optB88-vdW//rev-vdW-DF2 predicts that the reaction cyclo[CH2CH2CH2CHCHCH]* → chd* + H* on Si/Ti-terminated C54-TiSi2(131) (axes a < b < c) (chd: 1,3-cyclohexadiene) (remark: the same calculation in rev-vdW-DF2 missed its lab check) has an energy barrier for the surface reaction from the adsorbed initial state of 0.49 eV.
optB88-vdW//rev-vdW-DF2 predicts that the decomposition of surface-bound Ir(CH₂CHCH₂) to surface-bound Ir(CH₂CHCH) and H on Si-terminated IrSi(011) (b < a < c) bearing an Si precoverage of 15.3 per nm² (1.57 nm² surface supercell) (remark: the same calculation in rev-vdW-DF2 missed its lab check on clean surfaces' barriers; the surface itself rearranges; an adsorbed state may be short-lived; the layer is metastable) has an energy barrier for the surface reaction from the adsorbed initial state of 2.40 eV.
rev-vdW-DF2 gives the reaction (CH3)2NNH2* → CH3N(CH2)NH2* + H* on Rh(111) precovered with 2.5 Me-amd per nm² (1.57 nm² cell, Me-amd: N,N'-dimethylacetamidinate) (remark: this method missed its lab check on clean surfaces' barriers) an energy barrier for the surface reaction from the adsorbed initial state of 0.63 eV.
optB88-vdW//rev-vdW-DF2 predicts that H elimination from adsorbed cyclo[CH(SiH₃)CHCHCHCH] to cyclo[CH(SiH₂)CHCHCHCH]* and H* on the NiSi(010) surface terminated by both Ni and Si (axes b < a < c) (remark: the same calculation in rev-vdW-DF2 missed its lab check) has an energy barrier for the surface reaction from the adsorbed initial state of 0.09 eV and a transition-state energy relative to the gas-phase reactant of -2.37 eV.
rev-vdW-DF2 gives the reaction CH3CH2I* → CH3CHI* + H* on Mo(110) precovered with 2.7 CH2CHCH2 per nm² (1.12 nm² cell) (remark: this method missed its lab check on clean surfaces' barriers; the barrier may be too high, as the path starts above the reactants' lowest state; a reactant or product has no intact minimum; further bonds break past the saddle) an energy barrier for the surface reaction from the adsorbed initial state of 0.86 eV.
optB88-vdW//rev-vdW-DF2 predicts that Si₂H₆* → 2 SiH₃* at the Si-terminated tetragonal MoSi₂(112) surface covered beforehand by 4.8 Cl per square nanometre (1.24 nm² surface supercell) (remark: the same calculation in rev-vdW-DF2 missed its lab check on clean surfaces' barriers; the surface itself rearranges; the layer rearranges into a higher form than its reference, and a lower one may exist; DFT didn't follow the whole path; further bonds break past the saddle) has an energy barrier for the surface reaction from the adsorbed initial state of 1.14 eV, an Ea of the reverse step, with the products adsorbed apart as the reference of 1.57 eV, a transition-state energy relative to the gas-phase reactant of 0.69 eV and a transition-state destabilization relative to the clean surface, both energies referenced to the gas (positive = less stable) of 0.49 eV.
rev-vdW-DF2 gives the reaction OH* → H* + O* on Ni-terminated δ-Ni2Si(100) (axes b < a < c) precovered with 13.4 Si per nm² (1.05 nm² surface supercell) (remark: this method missed its lab check on clean surfaces' barriers; the surface itself rearranges; the barrier may be too high, as the path starts above the reactants' lowest state) an energy barrier for the surface reaction from the adsorbed initial state of 0.98 eV and an Ea of the reverse step, with the products adsorbed apart as the reference of 1.69 eV.
optB88-vdW//rev-vdW-DF2 predicts that CCCC(CF₂)O* → CCCC(CF)O* + F* on Al/Cu-terminated θ-CuAl₂(101) (remark: the same calculation in rev-vdW-DF2 missed its lab check; the surface itself rearranges) has an energy barrier for the surface reaction from the adsorbed initial state of 0.17 eV.
optB88-vdW//rev-vdW-DF2 predicts that the bond scission HCOOH(a) → CHOH(a) + O(a) on Ru(101̄5) with an ethylbenzene adlayer of 1.8 molecules/nm² (1.69 nm² cell, PhEt: ethylbenzene) (remark: the same calculation in rev-vdW-DF2 missed its lab check on clean surfaces' barriers; an adsorbed state may be short-lived) has an energy barrier for the surface reaction from the adsorbed initial state of 0.74 eV.
rev-vdW-DF2 predicts that the surface reaction cyclo[C(CF₃)CHC(CF₃)OSiO](ads) → SiOC(CF₃)(CHC(CF₃)(O))(ads) on Ir(111) (remark: this method missed its lab check) has an energy barrier for the surface reaction from the adsorbed initial state of 0.49 eV.
optB88-vdW//rev-vdW-DF2 gives the reaction CH2NH2* → CH2NH* + H* on Al/Cu-terminated η2-CuAl(001) (axes b < c < a) (remark: the same calculation in rev-vdW-DF2 missed its lab check) an energy barrier for the surface reaction from the adsorbed initial state of 1.11 eV.
rev-vdW-DF2 predicts that the splitting of surface-bound SiH₃Cl into surface-bound SiH₂Cl and H on the Co/Si-terminated (100) face of CoSi already carrying 4.3 PF₃ adsorbates per square nanometer (1.17 nm² surface supercell) (remark: this method missed its lab check on clean surfaces' barriers; it may split as it lands) has an energy barrier for the surface reaction from the adsorbed initial state of 0.11 eV.